According to r2SCAN meta-GGA, cleavage through a sheet of Ir on Mo sites in the (100) plane of Mo (Im-3m) (2.52 Ir per nm² or 1 per 4 primitive cells of the plane, neutral cell, cut between atomic planes 1.58 Å apart) (remark: not checked against measurements; r2SCAN probably overstates the clean faces' magnetism) has a change in the rigid work of separation per Ir atom (from the pure crystal's) of -1.43 eV, a peak traction (in rigid separation) of 39.7 GPa and a relative change in the peak traction (from the pure crystal's) of -7.3 %.